| crystal | symmetry | case | functional | remark | result |
|---|---|---|---|---|---|
| Ru5NiAl6 | P4/mmm | - | HSE06 | - | theoretical VBM–CBM gap 0.00 eV |
| rhombohedral YScAsTe | R3m | - | GGA-PBEsol | - | volume per atom 24.0 Å³/atom |
| defect chalcopyrite cobalt thiogallate | - | - | r²SCAN+rVV10 | doubtful: it includes the strain energy of another functional's geometry | formation energy from the elements -0.81 eV atom⁻¹ |
| P2Se | P21/m | +1.5% biaxial strain in the (001) plane, other dimensions held | r²SCAN+D3(BJ) | - | lowest zone-center optical phonon frequency (negative if imaginary) 77.19 cm^-1 |
| monoclinic VZr<sub>2</sub>Se<sub>5</sub>S | Cm | - | PET-OMat-S (machine-learned potential) | doubtful: it includes the strain energy of another functional's geometry | formation energy from the elements -1.11 eV atom⁻¹ |
| AgCuBr6 | P312 | - | HSE06 | - | formation energy from the elements 0.03 eV atom⁻¹ |
| trigonal Cs<sub>2</sub>Mg<sub>2</sub>Si<sub>2</sub>O<sub>7</sub> | P-31m | - | r²SCAN | - | volume per atom 12.9 Å³/atom |
| tetragonal AgInSn<sub>2</sub> | P4/mmm | - | LDA | - | density of electronic states g(E) within roughly 0.2 eV on either side of the Fermi level 0.387 states/eV per atom; average v<sub>F</sub> 9.656 10⁵ m/s |